Simulation summary

Compound; Case; Functional; Remark; Result
a-SiO2 with a surface OH coverage of 4.1 per nm²; full inhibitor layer of aniline (bound by aniline + OH* → C6H6N* + H2O), A = 1.45 nm², θ = 3.4 molecules nm⁻²; r²SCAN+rVV10; "this method missed its lab check on layers' densities and losses; one patch of a glass that a learned potential made; the full layer is unfavourable at 200 °C and 100 Pa; the slab has a lower form; this layer may not form"; "mean reaction energy per molecule 0.20 eV; reaction energy of putting back the most weakly held molecule 0.29 eV"
InGaZnO4 quenched into the amorphous state at 3 K ps⁻¹; O atom (neighbours Ga at 1.83 Å (which has 5 O), In at 2.11 Å (5 O), In at 2.20 Å (6 O)), defect-free quenched configuration #1; DFT (r2SCAN); "not checked against measurements; a learned potential made the glass"; initial-state O 1s binding-energy shift (relative to its element's mean in the defect-free film) -0.86 eV